Computed values

## SiGe5N8 (Pm), under biaxial strain of -2% in the (010) plane
GGA-PBEsol results
maximum first-shell Si–neighbour separation r_max: 1.775 Å
lattice strain perpendicular to the (010) planes: 0.994 %

## NbW2MoSi8 (Cmmm), under biaxial strain of -3% in the (100) plane
r²SCAN results
maximum first-shell Si–neighbour separation r_max: 2.636 Å
lattice strain perpendicular to the (100) planes: 1.016 %

## ZrTiGe2Si2 (F222), under biaxial strain of +1.5% in the (001) plane
GGA-PBE results
maximum first-shell Si–neighbour separation r_max: 2.987 Å
lattice strain perpendicular to the (001) planes: -0.442 %

## Mg2GeSiN4 (Pc), -1% uniaxial strain parallel to [100]
LDA results
maximum first-shell Si–neighbour separation r_max: 1.765 Å
average transverse strain: 0.230 %

## GeSi3O8 (C2/m), under biaxial strain of -1.5% in the (100) plane
GGA-PBEsol results
maximum first-shell Si–neighbour separation r_max: 1.848 Å
lattice strain perpendicular to the (100) planes: 1.517 %

## Pt4SiGe3 (Pm), under biaxial strain of +1% in the (010) plane
GGA-PBEsol results
maximum first-shell Si–neighbour separation r_max: 2.615 Å
lattice strain perpendicular to the (010) planes: -1.222 %

## W2MoSi6 (C222), -1.5% uniaxial strain parallel to [001]
GGA-PBEsol results
maximum first-shell Si–neighbour separation r_max: 2.688 Å
average transverse strain: 0.420 %

## Ge3Si13 (Cm), +2% uniaxial strain parallel to [100]
GGA-PBE results
maximum first-shell Si–neighbour separation r_max: 2.454 Å
average transverse strain: -0.325 %

## Mg2CdIn2SiO8 (Cm), under biaxial strain of -1.6% in the (001) plane
r²SCAN results
maximum first-shell Si–neighbour separation r_max: 1.788 Å
lattice strain perpendicular to the (001) planes: 2.001 %

## W3GeSi5 (Cm), under biaxial strain of +3.6% in the (001) plane
GGA-PBEsol results
maximum first-shell Si–neighbour separation r_max: 2.761 Å
lattice strain perpendicular to the (001) planes: -1.690 %

## PtNi3GeSi3 (Pm), under biaxial strain of -0.8% in the (001) plane
GGA-PBE results
maximum first-shell Si–neighbour separation r_max: 2.829 Å
lattice strain perpendicular to the (001) planes: 0.868 %

## GeSiO4 (C2), +1.5% uniaxial strain parallel to [001]
r²SCAN results
maximum first-shell Si–neighbour separation r_max: 1.621 Å
average transverse strain: -0.361 %

## Co3NiSi8 (Cmmm)
GGA-PBE results
maximum first-shell Si–neighbour separation r_max: 2.353 Å

## SnSi3C2Ge2 (Cm), +1% uniaxial strain along [100]
GGA-PBE results
maximum first-shell Si–neighbour separation r_max: 2.079 Å
average transverse strain: -0.170 %

## SnSi6Ge7 (C2), +0.5% biaxial strain in the (100) plane
GGA-PBEsol results
maximum first-shell Si–neighbour separation r_max: 2.427 Å
lattice strain perpendicular to the (100) planes: -0.348 %

## CaMgSi (calcium magnesium silicide) (Pnma), +1.6% uniaxial strain parallel to [001]
GGA-PBE results
maximum first-shell Si–neighbour separation r_max: 3.206 Å
average transverse strain: -0.355 %